r2SCAN+rVV10 predicts that Bi4TeSe5 (P-3m1) has a shear modulus of elasticity of 16 GPa and a Young's modulus of elasticity of 41 GPa.